First-principles data

[CCSD(T)//ωB97X-D3(BJ)] gas-phase protolysis CuCl + (CH3)2NNH2 → Cu(CH3N(CH3)NH) + HCl (remark: the same calculation in ωB97M-V missed its lab check on transition metals' reaction enthalpies): ΔrH(298 K) = 104.3 kJ mol⁻¹
[CCSD(T)//PBE0-D3(BJ)] gas-phase reaction V(NtBu)Et3 → V(NtBu)HEt2 + C2H4 (remark: not checked against measurements): ΔH_rxn at 298 K = 111.2 kJ mol⁻¹
[r²SCAN-D4//ωB97X-D3(BJ)] the gas-phase reaction Ru(chd)(CO)2 + Si(OH)(CH3)(OSiH3)2 → RuH(OSi(CH3)(OSiH3)2)(chd)(CO)2, second reactant: a molecular model of a silanol beside a methyl; surface modeled: a low-k organosilicate; chd: 1,3-cyclohexadiene (remark: not checked against measurements; the new group bends back onto the metal, which a surface may not allow): ΔrH(298 K) = -56.6 kJ mol⁻¹
[r²SCAN-D4//ωB97X-D3(BJ)] vapor-phase conversion of WCl5 to W(CH3N(CH3)NH)Cl4 by protonolysis with (CH3)2NNH2 (byproduct HCl) (remark: the same calculation in ωB97M-V missed its lab check on transition metals' reaction enthalpies; strong spin-orbit coupling is left out): ΔrH(298 K) = -49.0 kJ mol⁻¹
[r²SCAN-D4//PBE0-D3(BJ)] gas-phase reaction MoCl4 → MoCl3 + Cl: ΔrH(298 K) = 355.9 kJ mol⁻¹
[ωB97M-V//ωB97X-D3(BJ)] gas-phase reaction MoF6 + SiH(NH2)3 → MoHF5 + SiF(NH2)3, second reactant: a molecular model of a hydride on nitride; surface modeled: silicon nitride (remark: not checked against measurements): ΔrH(298 K) = -56.7 kJ mol⁻¹, reaction Gibbs energy ΔrG at 100 °C and 1 bar = -64.9 kJ mol⁻¹, reaction Gibbs energy ΔrG at 200 °C and 1 bar = -67.0 kJ mol⁻¹, reaction Gibbs energy ΔrG at 300 °C and 1 bar = -69.1 kJ mol⁻¹, reaction Gibbs energy ΔrG at 400 °C and 1 bar = -71.2 kJ mol⁻¹
[PBE0-D3(BJ)//ωB97X-D3(BJ)] homogeneous gas-phase silylation step PtCl2(CO)2 + SiH2Cl2 → Pt(SiHCl2)Cl(CO)2 + HCl (remark: not checked against measurements): ΔrH(298 K) = -31.5 kJ mol⁻¹
[ωB97M-V//PBE0-D3(BJ)] gas-phase reaction Ir(EtCp)(C2H4)2 + NH3 → Ir(NH2)(C2H4)2 + EtCpH (remark: not checked against measurements): ΔH_rxn at 298 K = 232.6 kJ mol⁻¹, free energy change ΔG for the reaction at 298 K, 1 bar = 219 kJ mol⁻¹, free energy change ΔG for the reaction at 500 K, 1 bar = 210 kJ mol⁻¹, free energy change ΔG for the reaction at 700 K, 1 bar = 200 kJ mol⁻¹